We ran HSE on monoclinic Sn3TiS4Te4 [#12] and found that its DOS within ~0.4 eV of E_F is 0.252 states/eV per atom. We ran GGA-PBEsol on As on the N site (next to 2 Sc and 3 Y) in orthorhombic Sc2YN3 [#63] (1/18 substitution) and found that its energy of substitution is 3.47 eV. When the (100) surface of La2AlSi [P21/m] (11.7 Å film) is calculated with PET-MAD-S 1.6 (machine-learned potential), the surface energy per unit area is 1.12 J m-2. We ran GGA-PBEsol on ilmenite nickel(II) titanate (remark: not the ground state) and found that its highest spin magnetic moment among all atomic sites is 1.478 μB. As measured, it has an ordered moment of 2.3 μB (for Ni, neutron diffraction). We ran GGA-PBEsol on monoclinic Y3NdS6 [#11] and found that its cell volume per atom is 22.8 Å³ per atom. When trigonal CuNi2Co7 [#156] is calculated with PBEsol+SOC, the DOS within ~0.4 eV of E_F is 0.978 states/eV per atom, the highest spin magnetic moment among all atomic sites is 1.645 μB and the max. abs. orbital moment on a single atom is 0.075 μB. When a neutral Sb vacancy in Ga4PAsSb2 [Pmm2] (32-atom cell, from the pure elements) is calculated with HSE (remark: doubtful: it includes the strain energy of another functional's geometry), the E_form is 2.75 eV. We ran HSE on Ag substituting for Mg in post-perovskite MgGeO3 [Cmcm] (1 in 6) (remark: doubtful: it includes the strain energy of another functional's geometry) and found that its energy of substitution is 6.98 eV.